Simulation summary

## Si vacancy with added 2 H near the interface of pseudomorphic Si0.5Ge0.5 on Si(001), 3.4 Å from interface 1 on the Si side
DFT-HSE06 results
remark: one site in one model; this method missed its lab check
ε(0/-1) − E_VBM, Si0.5Ge0.5: 0.41 eV

## pristine tetragonal W2N (001), isostructural with β-Mo2N, ordered monolayer of the amine C18H39N (R-NH2 → RNH2*, R = octadecyl), molecules packed at 5.46 per nm², 1 to a cell
r²SCAN+rVV10 on rev-vdW-DF2 geometries results
remark: this kind of calculation missed its lab check; such changes were mostly too negative
change in work function after coating (Δφ): -2.50 eV